* delafossite copper indium oxide (space group R-3m): PBEsol effective mass of electrons 0.49 m_0
* rock-salt CaS (space group Fm-3m), at 1 GPa: PBE effective mass of electrons 0.42 m_0
* cubic carbon (C) (space group Fd-3m), biaxially strained by +2% in the (001) plane, cell otherwise fixed: revPBE effective mass of electrons 0.40 m_0; vs measured: unstrained C (diamond, Fd-3m): electron mass 0.386 m_e (single crystal, conductivity, time-resolved cyclotron resonance)
* magnesium metasilicate ilmenite: GLLB-SC effective mass of electrons 0.44 m_0
* rock-salt rubidium fluoride (space group Fm-3m), P = 2 GPa: rSCAN effective mass of electrons 0.46 m_0
* rhombohedral B2AsSb (space group R3m): RPBE effective mass of electrons 0.31 m_0
* rutile stannic oxide (space group P42/mnm), -1.5% (001) biaxial strain: MS2 effective mass of electrons 0.19 m_0; vs measured: unstrained SnO2 (P42/mnm): electron mass 0.3 m_e (density-of-states)
* hexagonal MgZnO2 (space group P-6m2), -3% (0001) biaxial strain: PBE effective mass of electrons 0.25 m_0